Formula  Symmetry  System  measured  Method  Result
α-mercury sulfide  -  -  C44 21.4 GPa (α (cinnabar), single crystal, constant electric field)  LDA  elastic modulus C44 23.62 GPa; ν_H 0.295
Co-Ni-Cu-Sn compound CoNi2Cu3Sn2  Pm  +3% strain along [100], no Poisson relaxation  -  PBEsol  density of states within about 0.2 eV of the Fermi energy 0.624 states/eV per atom; strain-induced change in total energy 6.862 meV/atom; stress along the uniaxial loading direction (positive for tension) 5.619 GPa
ordered W0.375Mo0.625N  P3m1  uniaxially strained by +2.4% along [0001]  -  PBE  density of states within about 0.4 eV of the Fermi energy 0.400 states/eV per atom
Zn3SiO5  R3m  -  -  SevenNet-l3i5 (machine-learned potential)  formation energy -1.71 eV atom⁻¹